We ran DFT-r2SCAN on CaAgSn$_2$ (P4/nmm, tetragonal) and found that its density of states within about 0.2 eV of the Fermi level is 0.464 states/eV per atom.
When Cd$_2$Hg$_3$S$_2$Te$_3$ (Imm2, orthorhombic) (at 3 GPa) is calculated with DFT (LDA), the density of states within about 0.2 eV of the Fermi level is 0.364 states/eV per atom.
When Fe$_2$Ni (Immm, orthorhombic) (-1% biaxial strain parallel to (010)) is calculated with BEEF-vdW, the density of states within about 0.2 eV of the Fermi level is 0.774 states/eV per atom, the mean Fermi velocity is 3.288 10⁵ m/s, the spin polarisation near the Fermi level is -60.03 % and the largest spin moment on one atom is 2.544 μB.
When CsCl-type cadmium oxide is calculated with DFT-HSE06, the density of states within about 0.2 eV of the Fermi level is 0.181 states/eV per atom and the mean Fermi velocity is 1.399 10⁵ m/s.
When D022 vanadium trialuminide (I4/mmm, tetragonal) (-1% biaxial strain parallel to (110)) is calculated with DFT-HSE06, the density of states within about 0.2 eV of the Fermi level is 0.110 states/eV per atom, the energy relative to the unstrained cell is 3.199 meV/atom and the mean in-plane stress, positive in tension is -3.603 GPa.
We ran DFT-PBEsol on Nb5Sb (Cmmm) (on the lattice of Nb5Bi) and found that its density of states within about 0.2 eV of the Fermi level is 0.869 states/eV per atom.
When V$_3$PdCu (I4mm, tetragonal) (-3% biaxial strain parallel to (001)) is calculated with vdW-DF2, the density of states within about 0.2 eV of the Fermi level is 0.957 states/eV per atom.
When LaCuAl$_4$Ge$_2$ (R$\bar{3}$m, rhombohedral) is calculated with DFT-HSE06, the density of states within about 0.2 eV of the Fermi level is 0.159 states/eV per atom.